DFT results

GGA-PBEsol gives the band of the S-H stretch of weakly hydrogen-bonded SH2 bonded to Zn (the highest in wavenumber of 4 such; one mode per cell) on H₂S/zb-ZnS(110) (one molecule per top-layer Zn, 1/3 dissociated into SH and H) (1.2 nm² cell) a ν̃_harm of 2267 1/cm.

RPBE + transition-state theory with r2SCAN vibrations predicts that the Si adatom on the C49-type ZrSi₂(130) surface terminated by Si atoms (ideal cut, lowest-energy termination) (remark: the same calculation in r2SCAN missed its lab check on pure metals' adatoms; a lower path may exist; this ideal face wouldn't be stable in equilibrium) has a log10[D_d (cm²/s)] along [001] at T = 300 °C of -8.4.

HSE06-D3(BJ)//r2SCAN+rVV10 gives the ligand transfer F* + SiCl4 → Cl* + SiFCl3, which hands Cl to a top Al atom (originally bonded to 5 F; already with 1 Cl in place of as many F) on alpha-AlF₃ (01-12), 5-fold coordinated site (1.92 nm² cell) (remark: not checked against measurements) a ΔE_min of the bound states found relative to the separated reactants of -1.22 eV.

r²SCAN predicts that C on O's site next to Si on Hf's site in HfO2 (space group Pca21) (charge +1, at a 4-fold site of O, C1 symmetry, local vibrational mode: the highest of 4, an asymmetric O-C-Si stretch) has a KE(defect C)/KE(mode) of 0.64, a modal KE fraction (O neighbour, 1.44 Å from defect C) of 0.21 and a KE(defect Si)/KE(mode) of 0.11.

r²SCAN predicts that Li on Ga's site in α-Ga2O3 (space group R-3c) has a QTAIM charge of the Li atom with the defect in the +2 charge state of 0.88 e, a QTAIM charge of the Li atom with the defect in the 0 charge state of 0.89 e and a QTAIM charge of the Li atom with the defect in the -2 charge state of 0.90 e.

r²SCAN predicts that an O atom (bonded to 3 In and 1 Zn; 3.40 Å from the defect) at interstitial H (charge -1; as H on metal; nearest metals In at 1.9 Å, In at 2.0 Å, Ga at 2.7 Å, In at 3.1 Å and Zn at 3.2 Å) in non-crystalline In–Ga–Zn oxide with [In]:[Ga]:[Zn] = 2:3:1 (remark: not checked against measurements; a learned potential made the glass; usually not the lowest form at this charge; includes a lasting rearrangement of the glass; without the cell's charged background, about 0.2 eV higher per unit of positive charge; with the core hole its sign may differ) has an O 1s XPS binding energy shift (initial-state approximation) referenced to the mean of all O sites in the defect-free film of -0.02 eV and an O 1s binding energy shift without final-state effects, relative to the same atom in the absence of the defect of -0.08 eV.

r2SCAN ΔSCF on HSE06 geometries gives an In atom (bonded to 5 O at 2.03 to 2.24 Å; 2.9 Å from the defect's centre; 2.5 Å into the amorphous In2O3 from the interface) at an O vacancy with added NH (charge +5; spin moment 1 μB; 1.3 Å into the amorphous In2O3 from the interface) in a stack of amorphous HfO₂ on an amorphous In₂O₃ substrate (remark: atoms' shifts narrowly missed their lab check; one small model of the interface; the mean of any spin-split line; includes a wider rearrangement of the stack; atoms move off their sites; the passivant doesn't stay bonded at the defect) a core-level shift (CLS) of In 3d from its mean binding energy inside the pristine (defect-free) amorphous In₂O₃ of 0.84 eV.

r2SCAN+rVV10 gives Ir on Al's site in AlSb (space group F-43m) a QTAIM charge of the Ir atom with the defect in the +2 charge state of -0.61 e, a QTAIM charge of the Ir atom with the defect in the +1 charge state of -0.63 e, a QTAIM charge of the Ir atom with the defect in the 0 charge state of -0.68 e and a QTAIM charge of the Ir atom with the defect in the -1 charge state of -0.73 e.

DD-PBE0 on HSE06 geometries predicts that Mn on Ti's site in rutile TiO2 (space group P42/mnm) (charge -1, spin 2, about D2h symmetry, nucleus: Mn with 6 O at 1.94 to 2.09 Å, part of the defect and with the most spin) (remark: not checked against measurements) has a manganese-55 quadrupolar coupling constant of -47.7 MHz.

GGA-PBEsol gives F diffusion along the coincidence interface of Rh(111) with Si-terminated 3C-SiC(111) (matched at 4:3 surface cells, rotated by 30°, SiC strained by 0.7% and 0.7%) (remark: the same calculation in r2SCAN missed its lab check; an idealized interface) a segregation energy, E_seg, with respect to the most stable bulk site in Rh (negative for attraction) of -2.11 eV.

a collision-limit estimate on ωB97M(2)//PBE0-D3(BJ) predicts that the gas-phase reaction Cr(CO)5(CNMe) → Cr(CO)5 + CNMe (CNMe: methyl isocyanide) (remark: not checked against measurements) has an upper bound on log10(k∞/s⁻¹) at 200 °C of -5.0, an upper bound on log10(k∞/s⁻¹) at 300 °C of -0.9 and an upper bound on log10(k∞/s⁻¹) at 400 °C of 1.9.

r2SCAN+rVV10 predicts that a wurtzite Al₀.₈₆Sc₀.₁₄N(0001) slab between two WSi₂(110) contacts held at equal potential (8 cation planes thick, ordered alloy with zigzag chains of the rarer cation, tetragonal WSi2 strained to fit the film, abrupt single-domain model, at the interface that the polarization points toward) (remark: not checked against measurements; the electrode is strained by up to 7.7%; an electrode reconstructed) has an areal density of Al(film)–Si(electrode) contacts of 4.9 per nm², a d_min(Al_film–Si_electrode) of 2.53 Å, an average Al(film)–Si(electrode) bond length of 2.60 Å, an areal density of Al(film)–W(electrode) contacts of 6.6 per nm², a d_min(Al_film–W_electrode) of 2.71 Å and an average Al(film)–W(electrode) bond length of 2.95 Å.

HSE06 on r2SCAN geometries predicts that an O atom (bonded to 1 In, 1 Ga and 1 Zn; 2.98 Å from the defect) at an O vacancy holding two H (charge 0; as two H on metals; the missing O was bonded to 1 In and 3 Zn; nearest metals Zn at 1.8 Å, In at 1.9 Å, Zn at 2.0 Å, Zn at 3.2 Å and Zn at 3.2 Å) in amorphous InGaZnO₄ with a low mass density of 4.75 g cm⁻³ (remark: such values missed their lab check; a learned potential made the glass; includes a lasting rearrangement of the glass) has an electric quadrupole coupling constant C_Q of the O-17 nucleus of 4.41 MHz.

ωB97M-V/SMD//B3LYP-D4 predicts that cleavage of SiH₂(NH₂)-SiH₃ at its Si-Si bond by the HF₂⁻ anion in water, as a cluster model for silicon-rich nitride (3 further explicit waters, etchant at 1 mol/L, associative path) (remark: this method missed its lab check) has an electronic energy of the reactant complex relative to the isolated reactants of -37.7 kJ/mol, a ΔE‡_el (separated reactants → TS1, Si-F bond formation) of -34.1 kJ/mol, an electronic energy of intermediate 1 (adduct) referenced to the infinitely separated reactants of -88.8 kJ/mol, a second-transition-state electronic energy ΔE measured from the isolated reactants (Si–F bond making) of -68.2 kJ/mol, an electronic energy of the addition intermediate Int2 relative to the separated-reactant asymptote of -91.0 kJ/mol and an electronic energy of the third transition state relative to the separated reactants (Si-Si breaks) of -59.9 kJ/mol.

HISS predicts that a V_O defect in the vicinity of the interface between a-Al₂O₃ and the (11-20) surface of ZnO (1.7 Å into the amorphous Al2O3 from interface 1, at a site bonded to 3 Al, Fermi level at the VBM of ZnO, against O2 molecules) (remark: one site in one model; not checked against measurements) has a ΔH_f (q = +1) of 3.06 eV and a ΔH_f (q = 0) of 6.65 eV.

HSE06 on r2SCAN geometries gives an O atom (bonded to 2 In and 1 Ga; 2.62 Å from the defect) at interstitial H (charge -1; as a hydroxyl; nearest metals In at 2.5 Å, In at 2.5 Å, Zn at 2.5 Å, In at 2.8 Å and In at 3.0 Å) in non-crystalline In–Ga–Zn oxide with [In]:[Ga]:[Zn] = 4:1:1 (remark: such values missed their lab check; a learned potential made the glass; metals trap two of the electrons, and in HSE06 such forms are almost never as stable as charge +1; includes a lasting rearrangement of the glass) an electric quadrupole coupling constant C_Q of the O-17 nucleus of 4.87 MHz.